DFT (PBEsol) run on Co6PtNi2Al3 in No. 2, point defect Fe_Ni, 1-in-4 replacement finished: ΔE_sub = 0.05 eV
r2SCAN meta-GGA run on AgHg2AlTe4 in I-42m, Ga substituting for Hg, 1 in 8 (remark: doubtful) finished: ΔE_sub = 0.07 eV
DFT-LDA run on Ga5AlAs5Sb in No. 8, point defect P_Sb, 1-in-4 replacement (remark: doubtful: it includes the strain energy of another functional's geometry) finished: ΔE_sub = -0.70 eV
DFT (PBEsol) run on CdC2O4 (cadmium oxalate) in No. 14, point defect B_C, 1-in-8 replacement finished: ΔE_sub = -0.32 eV
TM run on famatinite-type Cu3AsSe4, point defect Rh_Cu (site 1 of 2), 1-in-12 replacement (remark: doubtful: it includes the strain energy of another functional's geometry) finished: ΔE_sub = 0.65 eV
DFT (PBEsol) run on argutite (germanium dioxide), point defect Be_Ge, 1-in-16 replacement finished: ΔE_sub = 2.69 eV
HSE06 hybrid DFT run on kyanite (Al2SiO5) in P-1, Ag substituting for Al (site 4 of 4), 1 in 8 finished: ΔE_sub = 10.20 eV
r2SCAN meta-GGA run on theta-CuGa2 in No. 123, point defect Zn_Cu, 1-in-8 replacement (remark: doubtful) finished: ΔE_sub = 0.50 eV
DFT (PBEsol) run on FePdAl2 in No. 123, point defect Si_Al, 1-in-16 replacement finished: ΔE_sub = 0.04 eV
TM run on PdAl2 in No. 225, point defect Li_Pd, 1-in-8 replacement (remark: doubtful: it includes the strain energy of another functional's geometry) finished: ΔE_sub = 2.27 eV
HSE06 hybrid DFT run on Th3P4-type hafnium(IV) nitride, point defect Mg_Hf, 1-in-24 replacement (remark: doubtful: it includes the strain energy of another functional's geometry) finished: ΔE_sub = 5.70 eV
SevenNet-l3i5 (machine-learned potential) run on Cs2Sb2Al2O7 in No. 164, point defect Ba_Cs, 1-in-6 replacement finished: ΔE_sub = -1.81 eV